Calculations on Ga-substituted Pbca ZrO₂ (antipolar orthorhombic), Ga/(all cations) = 12.5%, compensating O vacancy site fraction = 3.12% (clamped to the polar phase's (001) plane at 0% biaxial strain, in its own lowest orientation, one quasi-random Zr28Ga4O62 cell) with DFT-r2SCAN (remark: not checked against measurements) yield a computed band gap (counting any defect levels) of 4.2 eV.

With HSE06 on r2SCAN+rVV10 geometries, we obtain for Ga and Lu co-doped wurtzite AlN (16.7% and 16.7% of cation sites, respectively) (stress-free, one quasi-random Al32Ga8Lu8N48 cell, uniform polarization reversal through the layered hexagonal structure) a computed band gap (at the transition state) of 3.4 eV.

With DD-PBE0 on r2SCAN+rVV10 geometries, we obtain for perovskite (PbTiO₃)_8 containing 1 substitutional Zr at Ti positions (stress-free, space group P4mm) (remark: not checked against measurements; functionals give different forms of the perovskite cell) a computed band gap of 2.9 eV.

With HSE06 on r2SCAN+rVV10 geometries, we obtain for layered hexagonal AlN alloyed with Ga and La (4.17% and 4.17% of the cation sublattice, respectively), flat layers imposed (stress-free, one quasi-random Al44Ga2La2N48 cell) (remark: this method missed its lab check) a computed band gap (counting any defect levels) of 3.9 eV.

Calculations on layered hexagonal AlN alloyed with Ca and Ge (25% and 25% of the cation sublattice, respectively), flat layers imposed (stress-free, one quasi-random Al24Ca12Ge12N48 cell) with HSE06 on r2SCAN+rVV10 geometries (remark: this method missed its lab check) yield a computed band gap (counting any defect levels) of 2.1 eV.

Calculations on Nd-substituted Pbca ZrO₂ (antipolar orthorhombic), Nd/(all cations) = 6.25%, compensating O vacancy site fraction = 1.56% (clamped to the polar phase's (111) plane at -2% biaxial strain, in its own lowest orientation, one quasi-random Zr30Nd2O63 cell) with HSE06 on r2SCAN+rVV10 geometries (remark: not checked against measurements; 4f levels left out) yield a computed band gap (counting any defect levels) of 4.8 eV.

Calculations on polar o-HfO₂ co-doped on the cation sublattice with Ba (6.25%) and Ta (12.5%) (stress-free, one quasi-random Hf26Ta4Ba2O64 cell, uniform polarization reversal with oxygen crossing the cation planes, through Pbcm) with HSE06 on r2SCAN+rVV10 geometries yield a computed band gap (at the transition state) of 4.7 eV.

With HSE06 on r2SCAN+rVV10 geometries, we obtain for zinc blende Al0.75Sc0.25N with Zn on 4.17% of the cation sites and Si on 4.17% of the cation sites (stress-free, one quasi-random Al32Sc12Si2Zn2N48 cell) (remark: this method missed its lab check) a computed band gap (counting any defect levels) of 3.4 eV.

With HSE06 on r2SCAN+rVV10 geometries, we obtain for Be-Zr codoped zincblende GaN with 8.33% and 8.33% of the cations replaced, respectively (stress-free, one quasi-random Ga40Be4Zr4N48 cell) (remark: this method missed its lab check) a computed band gap (counting any defect levels) of 3.2 eV.

With DFT (LDA), we obtain for a (001)-oriented BaTiO₃/BaZrO₃ perovskite superlattice (2 and 2 cation planes in turn, stress-free, space group Pnc2) (remark: not checked against measurements) a computed band gap of 2.7 eV.

Calculations on polar o-ZrO₂ co-doped on the cation sublattice with Si (3.12%) and Ti (3.12%) (stress-free, one quasi-random Zr30SiTiO64 cell) with DFT-PBEsol (remark: not checked against measurements; the polar phase is strongly distorted) yield a computed band gap (counting any defect levels) of 3.2 eV.

With rev-vdW-DF2, we obtain for a heterobilayer of ZrSSe over GaSe, AbbA BcA stacked, with the ZrSSe layer's S, Zr and Se planes in that order going up (sites lettered from the bottom, anions in capitals, strained to a common lattice) (remark: not checked against measurements) a computed band gap of 0.7 eV.

Calculations on perovskite BaTiO3 with 1 Ce for Ti in 8 formula units (stress-free, space group R3m) with DD-PBE0 on r2SCAN+rVV10 geometries (remark: not checked against measurements) yield a computed band gap of 4.1 eV.

With r2SCAN+rVV10, we obtain for Sr/Sn co-doped rocksalt GaN with 4.17% Sr and 4.17% Sn on the cation sites (stress-free, one quasi-random Ga44Sr2Sn2N48 cell) (remark: the same calculation in HSE06 missed its lab check) a computed band gap (counting any defect levels) of 0.9 eV.

Calculations on a rock-salt CaO supercell with 4 of its 16 Ca atoms replaced by Be (one quasi-random cell, stress-free, space group P1) with r2SCAN+rVV10 (remark: not checked against measurements) yield a computed band gap of 4.7 eV.

With DD-PBE0 on r2SCAN+rVV10 geometries, we obtain for (Sc, Li)-codoped rock-salt MgO (2 Sc and 2 Li replacing Mg, 16 formula units) (lowest arrangement found, stress-free, space group C2/m) (remark: not checked against measurements) a computed band gap of 7.6 eV.

With HSE06 on r2SCAN+rVV10 geometries, we obtain for polar o-Hf₀.₇₅Zr₀.₂₅O₂ with 3.12% of the cations replaced by Ca and 1.56% of the O sites left vacant as compensation (stress-free, one quasi-random Hf23Zr8CaO63 cell, lowest unconstrained path found for polarization reversal in 32 formula units) a computed band gap (at the transition state) of 5.5 eV.

With r2SCAN+rVV10, we obtain for tetragonal (P42/nmc) Hf0.5Zr0.5O2 with Ce on 12.5% of the cation sites (clamped to the polar phase's (111) plane at 0% biaxial strain, in its own lowest orientation, one quasi-random Hf14Zr14Ce4O64 cell) (remark: not checked against measurements; the tetragonal cell is distorted, and is tetragonal only on average) a computed band gap (counting any defect levels) of 2.5 eV.

Calculations on a bilayer of GaSe-type GaInS2 (S-Ga-In-S from the bottom) on GaSe in AbbA BccB stacking (sites lettered from the bottom, anions in capitals, strained to a common lattice) with HSE06 on r2SCAN+rVV10 geometries (remark: not checked against measurements) yield a computed band gap of 2.3 eV.

Calculations on AFE Pbca HfO₂ containing substitutional C (3.12% of anion sites) and compensating O vacancies (3.12% of O sites) (stress-free, Hf32C2O60 cell) with HSE06 on r2SCAN+rVV10 geometries (remark: not checked against measurements) yield a computed band gap (counting any defect levels) of 3.4 eV.

Calculations on polar o-ZrO₂ co-doped on the cation sublattice with Si (3.12%) and Ce (3.12%) (stress-free, one quasi-random Zr30SiCeO64 cell, uniform polarization reversal with oxygen crossing the cation planes, through Pbcm) with HSE06 on r2SCAN+rVV10 geometries yield a computed band gap (at the transition state) of 3.9 eV.

Calculations on polar o-Hf₀.₅Zr₀.₅O₂ with 6.25% of the cations replaced by Mg and 3.12% of the O sites left vacant as compensation (clamped to the polar phase's (001) plane at -2% biaxial strain, in its own lowest orientation, one quasi-random Hf15Zr15Mg2O62 cell) with DFT (LDA) (remark: not checked against measurements) yield a computed band gap (counting any defect levels) of 3.8 eV.

Calculations on anion-doped polar o-ZrO₂ with 3.12% of the anion sites occupied by N and 1.56% of the O sites vacant as charge compensation (clamped to the polar phase's (111) plane at +2% biaxial strain, in its own lowest orientation, Zr32O61N2 cell) with HSE06 on r2SCAN+rVV10 geometries (remark: not checked against measurements) yield a computed band gap (counting any defect levels) of 4.6 eV.

With r2SCAN+rVV10, we obtain for layered hexagonal GaN alloyed with Be and Ti (8.33% and 8.33% of the cation sublattice, respectively), flat layers imposed (stress-free, one quasi-random Ga40Be4Ti4N48 cell) (remark: the same calculation in HSE06 missed its lab check) a computed band gap (counting any defect levels) of 1.9 eV.

Calculations on layered hexagonal (held flat) AlN with Mg on 16.7% of the cation sites and Ti on 16.7% of the cation sites (clamped to the wurtzite phase's (0001) plane at -1% biaxial strain, one quasi-random Al32Mg8Ti8N48 cell) with DFT-PBEsol (remark: the same calculation in HSE06 missed its lab check) yield a computed band gap (counting any defect levels) of 0.4 eV.

With HSE06 on r2SCAN+rVV10 geometries, we obtain for rutile TiO2 ((101) film clamped to the lattice of SnO2, space group P1) (remark: not checked against measurements) a computed band gap of 3.6 eV.

With DFT-PBEsol, we obtain for Ba-substituted Pbca Hf₀.₇₅Zr₀.₂₅O₂ (antipolar orthorhombic), Ba/(all cations) = 3.12%, compensating O vacancy site fraction = 1.56% (stress-free, one quasi-random Hf23Zr8BaO63 cell) (remark: not checked against measurements) a computed band gap (counting any defect levels) of 4.0 eV.

Calculations on Mg and Ti co-doped wurtzite GaN (8.33% and 8.33% of cation sites, respectively) ((0001) film at 0% biaxial strain, one quasi-random Ga40Mg4Ti4N48 cell, uniform polarization reversal through the layered hexagonal structure) with HSE06 on r2SCAN+rVV10 geometries yield a computed band gap (at the transition state) of 2.9 eV.

Calculations on HfO₂ with the monoclinic P21/c structure and dual cation substitution by Ba (3.12%) and Mo (3.12%) (stress-free, one quasi-random Hf30BaMoO64 cell) with DFT-r2SCAN (remark: not checked against measurements) yield a computed band gap (counting any defect levels) of 1.6 eV.

Calculations on the zinc-blende phase of Al₀.₇₅Sc₀.₂₅N in which calcium substitutes for 4.17% of the cations and oxygen for 4.17% of the anions (stress-free, one quasi-random Al34Sc12Ca2N46O2 cell) with HSE06 on r2SCAN+rVV10 geometries (remark: this method missed its lab check) yield a computed band gap (counting any defect levels) of 3.7 eV.

Calculations on a (001) TiO₂/SnO₂ SL (anatase) (5 and 1 cation planes in turn, stress-free, space group I-4m2) with HSE06 on r2SCAN+rVV10 geometries (remark: not checked against measurements) yield a computed band gap of 3.6 eV.

Calculations on non-polar orthorhombic (Pbcn) HfO2 with Be on 3.12% of the cation sites and compensating vacancies on 1.56% of the O sites (clamped to the polar phase's (001) plane at -2% biaxial strain, in its own lowest orientation, one quasi-random Hf31BeO63 cell) with DFT-PBEsol (remark: not checked against measurements) yield a computed band gap (counting any defect levels) of 4.2 eV.